Computed values

Ba8RhPtAg2 (#10), neutral Rh self-interstitial, 24-atom cell, from the pure elements by HSE06 (remark: doubtful: it includes the strain energy of another functional's geometry) → formation enthalpy 0.1 eV
Mo7Ni (#229), neutral Ni vacancy, 32-atom cell, Mo-rich by r2SCAN+SOC → formation enthalpy 3.1 eV